First-principles data

Crystal & Space group & Case & Theory & Remark & Result & observed \\
\hline
TlCa7W8O32 (thallium calcium tungsten oxide) & P-4, no. 81 & - & r2SCAN+U+rVV10 & - & bulk elastic modulus 87 GPa & - \\
TiLiSiN3 & Cc, no. 9 & - & r²SCAN & - & rigidity modulus 73 GPa; Young's modulus 182 GPa & - \\
rhombohedral CuLaO3 & - & - & r2SCAN+U & - & rigidity modulus 70 GPa; Young's modulus 186 GPa & - \\
Ba7Si21N32 & Pm, no. 6 & neutral Si-site vacancy (VSi) & r²SCAN & - & change in total cell magnetization due to one vacancy 0.00 μB & - \\
Ag12Cd12Ga11CmTe36 & Cm, no. 8 & - & HSE06 & - & theoretical bandgap 0.8 eV & - \\
Zr3TiN4 (zirconium titanium nitride) & R-3m, no. 166 & neutral N-site vacancy (VN) & r²SCAN & - & change in total cell magnetization due to one vacancy 0.00 μB & - \\
NaBiTe2 & Fd-3m & - & HSE06 & - & theoretical bandgap 1.8 eV & - \\
alpha-TiO & - & - & r2SCAN+U & - & magnetic moment per atom 0.0 Bohr magnetons per atom & - \\
NiO(OH)2 & P212121 & - & r2SCAN+U & - & rigidity modulus 27 GPa; Young's modulus 70 GPa & - \\
Nb2SeS5 & P-1, no. 2 & - & HSE06 & - & theoretical direct gap E_g^dir 1.37 eV; theoretical SOC-corrected band gap 1.07 eV & - \\
Al2ZnO4 spinel & - & - & r²SCAN & - & mass per unit volume 4.62 g/cm³; formation energy with respect to competing phases -66 meV per atom; energy of cohesion 5.76 eV/atom & density = 4.6 g/cm³ (gahnite, specific gravity) \\
Ba8B12S7 & P4/mmm & - & r2SCAN+rVV10 & - & theoretical bandgap 0.4 eV & - \\
K2HfO3 (potassium hafnium oxide) & Pnma, no. 62 & (011) slab & r²SCAN & - & surface energy γ 0.4 J m⁻² & - \\
GaCr(BO3)2 & R-3 & - & r²SCAN & - & theoretical bandgap 3.2 eV & - \\
Ni-Cd compound NiCd4 & Im-3m, no. 229 & - & revTPSS & - & mass per unit volume 7.93 g/cm³; total DOS at the Fermi energy 0.36 per eV per atom & - \\
LiVMoO6 (lithium vanadium molybdenum oxide) & P2_1/m, no. 11 & (001) slab & HSE06, as a correction to r2SCAN+rVV10 & about 0.5 eV more on a face of like energy; the crystal distorts in a learned potential & ionization energy I from DFT-HSE06 8.09 eV; HSE06 electron affinity of the most stable surface 4.01 eV & - \\
Mn2ScTaO6 & R3 & - & r2SCAN+U & - & bulk elastic modulus 161 GPa & - \\
Mn3Pt4Al & I4/mmm & - & r²SCAN & - & bulk elastic modulus 186 GPa & - \\
Al5BeZn5Mg4Li4NaTe20(312) & P1, no. 1 & - & r²SCAN & - & surface energy γ 0.4 J m⁻² & - \\
Zr4C3S & P6_3/mmc, no. 194 & - & r²SCAN & - & formation energy -1.3 eV/atom & - \\
Pr2O2(CN2) & P-3m1 & - & r²SCAN & - & volume 16 Å³/atom & - \\
LuBi3O6 (lutetium bismuth oxide) & C222, no. 21 & - & r2SCAN+U & - & formation energy -1.9 eV/atom & - \\
CsRh3O6 & Cm & (001) surface & r²SCAN & - & surface energy γ 0.3 J m⁻² & - \\
KSrBiB2O6 & P2_1/m, no. 11 & - & r2SCAN+rVV10 & - & magnetic moment per atom 0.0 Bohr magnetons per atom & - \\
Ni3IrN (nickel iridium nitride) & Pm-3m, no. 221 & - & r²SCAN & - & volume 11 Å³/atom & - \\
CuLi13K2Si4O16 & C2/m, no. 12 & - & r²SCAN & - & mass per unit volume 2.64 g/cm³; formation energy with respect to competing phases 27 meV per atom; energy of cohesion 4.94 eV/atom & - \\
BaPbSe2 (barium lead selenide) & Fd-3m, no. 227 & - & r²SCAN & - & bulk elastic modulus 44 GPa & - \\
Ta-Ni-Pd compound TaNi2Pd & P2_1/m, no. 11 & - & r²SCAN & - & rigidity modulus 82 GPa; Young's modulus 220 GPa & - \\
Zr10Pb3B16 (zirconium lead boride) & P3m1, no. 156 & - & r²SCAN & - & formation energy with respect to competing phases 39 meV per atom; energy of cohesion 6.56 eV/atom; total DOS at the Fermi energy 0.17 per eV per atom & - \\
NbZn2Cd2Li3S8(001) & P-4, no. 81 & - & r²SCAN & - & surface energy γ 0.4 J m⁻² & - \\
WSiO5 & P4/n, no. 85 & - & r2SCAN+U+rVV10 & - & volume 12 Å³/atom & - \\
CaCd2BeTe4 (calcium cadmium beryllium telluride) & I-4, no. 82 & - & r2SCAN+rVV10 & - & mass per unit volume 4.92 g/cm³; formation energy with respect to competing phases 141 meV per atom; energy of cohesion 3.06 eV/atom & - \\